Task: estimate the r²SCAN result for Ru on Cu's site in CuAl (C2/m) (the 2a Cu site, cell with β = 125°) (remark: not checked against measurements).
Answer: formation energy relative to that of Ru's most stable site (extreme Cu-rich limit, where a native defect costs no energy) 0.49 eV, formation energy relative to that of Ru's most stable site (extreme Al-rich limit, where a native defect costs no energy) 0.49 eV and formation energy relative to that of Ru's most stable site (chemical potentials midway between their two extremes) 0.49 eV